Ca2ScPt7P3 [I-4m2] by HSEsol -> computed VBM–CBM gap 0.0 eV
Ni3PtCu3 [R3m] by PBEsol+DMFT -> computed VBM–CBM gap 0.0 eV
Cu2ZnGeS2Te2 [C2], +2.4% biaxial strain in the (001) plane by LDA -> computed VBM–CBM gap 0.0 eV
CuAgBiF8 [Cm], -2.25% uniaxial strain along [100] by HSE06 (remark: doubtful: the k-points may have missed a band edge, or a crossing of bands) -> computed VBM–CBM gap 1.6 eV